Simulation summary

[GGA-PBEsol] monoclinic Si6CSnGe4 [#8] (remark: doubtful: it includes the strain energy of another functional's geometry): formation energy referenced to the Cm phases of Si6CSn5 and Si6CGe5 = 16.21 meV/atom